Calculated properties

formula	symmetry	case	method	result
Ca2CoIn8	P4/mmm	neutral interstitial In (In_i), 33-atom supercell	r2SCAN	DOS within ~0.4 eV of EF 0.458 states/eV per atom
Co3O8Tl2	C2/m	-	r2SCAN+rVV10	DOS within ~0.4 eV of EF 0.548 states/eV per atom; near-EF spin polarization -40.17 %; maximum spin magnetic moment on a single atom 0.316 Bohr magnetons